Crystal & Symmetry & System & Method & Result \\
\hline
Au1 Ga2 La3 & P4/mmm & - & hybrid DFT (HSE06) & volume 27 Å³/atom \\
Li4HF3 & Pm-3m & +1.5% shear strain between [110] and [001] & r2SCAN+D4 & lowest optical phonon at the zone centre (negative if imaginary) 246.7 cm⁻¹; mean electronic relative permittivity 2.228; long-wavelength refractive index (mean over directions) 1.493 \\
ordered La3NSe1.5S0.5 & C2 & - & PET-OMat-S (machine-learned potential) & bulk modulus 78 GPa \\
Al1 Ba1 In1 Pd1 & R3m & - & hybrid DFT (HSE06) & volume 27 Å³/atom \\